Simulation summary

crystal  space group  system  theory  density of states within about 0.4 eV of the Fermi energy [states/eV per atom]
HfW₂TiO₈  No. 35  +1.5% (001) biaxial strain  LDA  0.423